We ran r²SCAN+rVV10 on Tl2GeS3 (P-1) and found that its average Tl vibrational frequency ω_av is 41 cm⁻¹, its average Ge vibrational frequency ω_av is 206 cm⁻¹ and its average S vibrational frequency ω_av is 213 cm⁻¹.